First-principles data

We ran ωB97X-D3(BJ) on the gas-phase conversion of Ni(CH2CHCH2)2 to Ni(CH2CHCH2)(CH3S) via protonolysis by CH3SH with release of CH3CHCH2 and found that its length of the reacting Ni–C bond in the first reactant is 1.97 Å, its MBO of the reacting Ni–C bond in reactant 1 is 1.75, its Hirshfeld partial charge on the Ni atom of the first reactant is 0.10 e, its internuclear distance of the reacting H–S bond in the second reactant is 1.34 Å and its Mayer bond index for the H-S bond that reacts in the second reactant is 0.98.